Calculated properties

We ran HSE06+D3(BJ)//r2SCAN+rVV10 on a single Sb adatom on Si(111), with one H on each top Si atom (unreacted with the surface) (remark: the same calculation in r2SCAN+rVV10 missed its lab check; rests on an intact structure that is metastable against reacting with the surface) and found that its binding energy against the free atom (positive if bound) is 0.28 eV. We ran RPBE on an isolated Ni atom on TiN(111) capped with a complete layer of O on the lattice sites of the next N layer (adsorption only, no surface reaction) (remark: the same calculation in r2SCAN+rVV10 missed its lab check; an idealized termination) and found that its binding energy against the free atom (positive if bound) is 1.91 eV.